First-principles data

| Compound | Symmetry | Theory | Remark | Result |
|---|---|---|---|---|
| Pd$_2$Ni | C2/m, #12 | PBEsol | - | a 10.20 Å; lattice parameter b 2.710 Å; c 6.052 Å |
| orthorhombic ThHfCa2Br12 | Pmm2, orthorhombic | HSE06 | doubtful: it includes the strain energy of another functional's geometry | ΔH$_{mix}$ relative to CaThBr$_6$ (Pmma) and CaHfBr$_6$ (Pmma) 14.52 meV atom⁻¹ |
| Nb6W | C2/m | PET-OMAD-S (machine-learned potential) | - | bulk modulus B$_0$ 162 GPa |
| monoclinic Ge4LaPrPt4Sc2 | C2/m, no. 12 | PBEsol | - | net magnetic moment μ 0.17 Bohr magnetons per atom |